First-principles data

r²SCAN gives a film of ErSi on AlSb(001) an interface energy of 0.42 J/m^2.